Computed values

methylated amorphous SiO2 (a model of SiOCH), with 2.8 Si-CH3 and 1.4 OH per nm², H2 adsorbed on a full inhibitor layer of butyl(dimethylamino)dimethylsilane (bound by SiMe2(nBu)(NMe2) + H* → SiC6H15* + C2H7N; 0.7 per nm²), 1.45 nm² cell
functional: transition-state theory on optB88-vdW//r2SCAN+rVV10
remark: r2SCAN+rVV10 missed its lab check on layers' densities and losses; one patch of a glass that a learned potential made; the slab may have a lower form
decadic logarithm of the molecular desorption rate constant in s⁻¹ at 150 °C: 11.0
decadic logarithm of the molecular desorption rate constant in s⁻¹ at 250 °C: 10.9
decadic logarithm of the molecular desorption rate constant in s⁻¹ at 350 °C: 10.9
decadic logarithm of the molecular desorption rate constant in s⁻¹ at 450 °C: 10.8